Computed values

AuNb$_{4}$ (Fmmm, orthorhombic) by DFT-r2SCAN => ε′(633 nm) -9.0, Im(ε) at 633 nm 22
Sn$_{2}$In$_{3}$Ni$_{5}$ (Cmcm, orthorhombic) by DFT-r2SCAN => ε′(633 nm) 1.6, Im(ε) at 633 nm 15